Computed values

| compound | symmetry | case | theory | remark | result | experimental value |
|---|---|---|---|---|---|---|
| Si3P4 | P63/m | at 0.5 GPa | MACE-MPA-0+D3(BJ) (machine-learned potential) | - | average volume per atom 20.4 A^3/atom | - |
| Co6Pd | C2/m | -3% biaxial strain in the (100) plane | DFT (PBEsol) | - | N(E) within ~0.2 eV of EF 1.060 states/eV per atom; spin polarization ratio near the Fermi energy -68.94 %; highest spin magnetic moment among all atomic sites 1.664 μB; avg. in-plane stress (+ = tension) -10.66 GPa | - |
| tetragonal In₃PSb₂ | I4/mmm | +0.8% axial strain in the [001] direction | DFT (PBE) | - | N(E) within ~0.2 eV of EF 0.607 states/eV per atom; strain energy 0.310 meV per atom; uniaxial stress (+ tensile, − compressive) 0.486 GPa | - |
| tetragonal La₃Ti₂N₃O₄ | I4̄m2 | -1% axial strain in the [001] direction | DFT (PBEsol) | - | unit cell dimension a 3.916 Å; unit-cell parameter c 20.32 Å; ρ_calc 6.589 g/cc; ⟨dNN⟩ 2.123 Å; smallest first-neighbour distance of nitrogen 1.908 Å; first-shell N bond distance (max.) 1.962 Å | - |
| orthorhombic CrVS₄ | Cmmm | - | DFT (PBE) | - | average volume per atom 17.7 A^3/atom | - |
| tetragonal HfO₂ | - | - | revPBE | - | min. optical phonon freq. at Γ (imag. as negative) -38.76 cm⁻¹; average ε∞ 5.017; directionally averaged long-wavelength refractive index 2.240; refractive index difference ne − no -0.133 | HfO2 (phase not stated): electronic permittivity = 4 (refractive index squared), refractive index = 1.95 (infrared) |
| tetragonal ScInN₂ | P4/mmm | +3.6% axial strain along [110] at fixed cross-section | DFT (PBE) | without LO-TO splitting | ω_max(Γ) 486 cm⁻¹ | - |
| tetragonal NbSe₂F | P4/mmm | - | DFT-LDA | - | N(E) within ~0.2 eV of EF 0.377 states/eV per atom; mean Fermi velocity ⟨vF⟩ 5.982 10⁵ m/s; structural energy difference relative to the Amm2 form -61.85 meV per atom | - |